Calculated properties

With isotropic Eliashberg theory in r2SCAN, we obtain for In (Fm-3m, No. 225) (spin-orbit: if heavy) a r2SCAN-based isotropic Migdal–Eliashberg critical temperature corrected for spin-orbit interaction where applicable of 5.7 K. With DFT-r2SCAN, we obtain for CaCu (P21/m) an enthalpy of formation of -0.1 eV atom⁻¹. With DFT-r2SCAN, we obtain for SrSn3Se4 (1 0 0) (Cmmm, No. 65) a surface energy per unit area of 0.2 J m-2. Calculations on TbZrB4 (P6/mmm, No. 191) with DFT-r2SCAN yield a density of 7.25 g/cm3, a decomposition energy (negative if stable) of -5 meV/atom and a D(E_F) of 0.22 per eV per atom. Calculations on Al2Se3 (1 0 0) (Cc, No. 9) with DFT-r2SCAN (remark: perhaps lowered by a distortion) yield a surface energy per unit area of 0.5 J m-2. Calculations on BiInS3 (P21/m) (temperature: 600, bands: hse06, carriers: electrons, doping: 19) with phonons at Γ and the response to a field (r2SCAN+rVV10) yield a static dielectric constant ε_s (AMSET input) of 35.0 and an effective polar-mode energy E_po of 30 meV. With DFT-r2SCAN, we obtain for Mn3GeC (I4/mcm, No. 140) a B_0 of 140 GPa. With r2SCAN+rVV10, we obtain for ordered Mg0.75Hg0.25O (Pmn2_1, No. 31) a G-modulus of 37 GPa and a tensile modulus of 100 GPa. With DFT-r2SCAN, we obtain for Hg2ZnS3 (Cmc2_1, No. 36) a calculated energy band gap of 0.6 eV. Calculations on MgCdSe2 (Pna21) with DFT-r2SCAN yield a volume per atom of 28 Å³/atom. Calculations on TaW (Fd-3m, No. 227) with DFT-r2SCAN yield a volume per atom of 17 Å³/atom. With DFT-r2SCAN, we obtain for Ti(SeO3)2 (P2_1/c, No. 14) an ω_max(Γ) without LO-TO splitting of 885 cm^-1, a relative contribution of the most intense infrared peak in the range 770–1250 cm⁻¹ to the total intensity of the whole spectrum of 0.00 %, an IR intensity of the strongest mode between 770 and 1250 cm⁻¹ of 16 km/mol per formula unit, a volume-normalized sum of IR mode intensities from 770 to 1250 cm⁻¹ of 0.11 km/mol per Å³ and a frequency of the strongest IR mode between 770 and 1250 cm⁻¹ of 848 cm^-1. Calculations on Pb2In3Br7 (1 0 0) (Cmc2_1, No. 36) with DFT-r2SCAN yield an ionization potential (IP) of 5.9 eV. Calculations on NbMoTe4 (P-6m2, No. 187) (wavelength: 3540, thickness: 10) with DFT-r2SCAN yield a reflectance contrast between polarisations at 3540 nm of 42 points. With Boltzmann equation in PET-OMat, on a structure that the potential relaxed and DFT didn't, we obtain for Ba3Nb4O12 (Im-3m, No. 229) (temperature: 300) (remark: without scattering by electrons or spins; metallic, and in good metals electrons carry most of the heat; the lattice part leaves out scattering by electrons, so may be too high) a BTE-calculated LTC along the b axis at 300 K using a machine-learning force field (MLFF) of 8.17 W m⁻¹ K⁻¹ and a MLIP-based BTE lattice thermal conductivity along c at 300 K of 8.17 W m⁻¹ K⁻¹. With DFT-r2SCAN, we obtain for Li2RuO3 (C2/m, No. 12) a B_0 of 124 GPa. With r2SCAN, harmonic, we obtain for ordered Mg0.2Zn0.8O (C2/m, No. 12) (element: O) a square root of the one-axis MSD of oxygen atoms at 298 K calculated with the r²SCAN functional of 0.075 Å. With DFT-r2SCAN, we obtain for ThHf2Fe9 (R-3m) a largest atom-resolved magnetic moment of 2.62 Bohr magnetons, a saturation magnetic polarisation J_s of 1.21 T, a magnitude of the spin polarisation of the Fermi-level density of states of 27 % and a min(E_non-FM) − E_FM of 97 meV per magnetic atom. Calculations on NaGaSi2O6 clinopyroxene with DFT-HSE06 yield a calculated energy band gap of 6.4 eV. With DFT-r2SCAN, we obtain for ThCr2B6 (Immm, No. 71) a ratio of the second-largest to the largest principal plasma energy of 0.80, a total solar absorptance of a smooth, flat surface of 41 %, a visible light transmittance of a film 200 nm thick of 0.00 %, a quasi-static Q_LSPR (−ε_1/ε_2) at 555 nm of 0.00, an optical reflectivity at a wavelength of 555 nm of 52 % and a reflectance contrast between polarisations at 555 nm of 12 points. With DFT-r2SCAN, we obtain for Th3B2C3 (P2/m) a net magnetization of 0.0 μB per atom. Calculations on orthorhombic ZnSnN2 (Pna2_1, No. 33) with AMSET without the carriers' screening of phonons (r2SCAN's bands fitted to HSE06's, with spin-orbit coupling) yield a polar optical phonon (POP) fraction of intrinsic electron scattering at 300 K of 81 %, an AMSET n-type PF_best/PF_worst at 300 K and the optimal doping for the best axis of 1.1, an n-type PF_max at 300 K (AMSET, best axis) of 5.4 μW/(cm K²), an electrical conductivity σ calculated with AMSET for 10¹⁹ cm⁻³ electron doping at 300 K of 690 S/cm and a μ_n from AMSET at 300 K and 10¹⁹ electrons/cm³ of 431 cm²/(V s). Calculations on YZnPO (R-3m, No. 166) with DFT-r2SCAN yield a largest eigenvalue of κ_lat (r2SCAN, phonon BTE, T = 300 K) of 9.80 W m⁻¹ K⁻¹. With strained cells' levels (r2SCAN, without spin-orbit coupling), we obtain for Ba3ZnO4 (R-3c, No. 167) an electron DP constant of 2.1 eV. With DD-RSH-CAM with spin-orbit coupling, we obtain for LiBa2Al(CN2)4 (P212121) a calculated energy band gap of 7.1 eV. With r2SCAN+U, we obtain for Pb2Ti4O9F2 (C2/m, No. 12) a r2SCAN+U BTE 4ph share of heat-carrying phonon scattering at T = 300 K of 16.2 %. With DFT-PBEsol, we obtain for YSc2Rh (Pnma, No. 62) a B_0 of 73 GPa. Calculations on Ba2NdAlO5 (P2_1, No. 4) with r2SCAN+rVV10 yield an enthalpy of formation of -3.3 eV atom⁻¹. Calculations on Ca2Ga2SeS4 (P-3m1, No. 164) with r2SCAN+rVV10 yield a lattice thermal conductivity along the a axis at 300 K from the Boltzmann transport equation with r2SCAN of 10.64 W m⁻¹ K⁻¹, a r2SCAN lattice thermal conductivity κ_L in the b direction at 300 K from the phonon Boltzmann equation of 10.64 W m⁻¹ K⁻¹, a c-axis lattice thermal conductivity at 300 K from the Boltzmann transport equation with r2SCAN of 1.65 W m⁻¹ K⁻¹, a cutoff MFP giving half of the total lattice thermal conductivity at 300 K by the BTE with the r2SCAN meta-GGA of 42.5 nm, an average lattice thermal conductivity κ_L at 300 K without isotope scattering (Boltzmann transport equation, r2SCAN) of 7.78 W m⁻¹ K⁻¹ and a fractional four-phonon contribution to the inverse lifetime of heat-carrying phonons at 300 K from Boltzmann transport theory at the r2SCAN level of 6.8 %. With DFT-r2SCAN, we obtain for BaZrTe3 (1 0 1) (Pnma, No. 62) (remark: may be polar) a surface energy per unit area of 0.5 J m-2. With DFT-r2SCAN, we obtain for Sr2La2O5 (Cmce, No. 64) a lattice thermal conductivity along the a axis at 300 K from the Boltzmann transport equation with r2SCAN of 2.28 W m⁻¹ K⁻¹, a r2SCAN lattice thermal conductivity κ_L in the b direction at 300 K from the phonon Boltzmann equation of 1.88 W m⁻¹ K⁻¹, a c-axis lattice thermal conductivity at 300 K from the Boltzmann transport equation with r2SCAN of 2.30 W m⁻¹ K⁻¹, a cutoff MFP giving half of the total lattice thermal conductivity at 300 K by the BTE with the r2SCAN meta-GGA of 10.1 nm, an average lattice thermal conductivity κ_L at 300 K without isotope scattering (Boltzmann transport equation, r2SCAN) of 2.15 W m⁻¹ K⁻¹ and a fractional four-phonon contribution to the inverse lifetime of heat-carrying phonons at 300 K from Boltzmann transport theory at the r2SCAN level of 10.7 %. Calculations on ordered ZnSnSb1.5P0.5 (C2, No. 5) with strained cells' levels (r2SCAN, without spin-orbit coupling) yield an electron DP constant of 4.8 eV.